O diffusion along the Σ5 (001) twist grain boundary in bcc Mo by PBEsol (remark: the same calculation in r2SCAN missed its lab check) → segregation energy, E_seg, with respect to the most stable bulk site in Mo (negative for attraction) -2.58 eV
F diffusion along the coincidence interface of Mo(110) with Si-terminated 3C-SiC(111), matched at 6:5 surface cells, rotated by 19.5°, SiC strained by 2.3% and 0.2% by RPBE (remark: the same calculation in r2SCAN missed its lab check; an idealized interface) → segregation energy, E_seg, with respect to the most stable bulk site in Mo (negative for attraction) -2.45 eV
Si diffusion along the coincidence interface between Mo (110) and the Ti-terminated (111) face of TiN, matched at 14:13 surface cells, rotated by 0.8°, TiN strained by 0.2% and -2.7% by r2SCAN (remark: this method missed its lab check; an idealized interface) → segregation energy, E_seg, with respect to the most stable bulk site in Mo (negative for attraction) -0.45 eV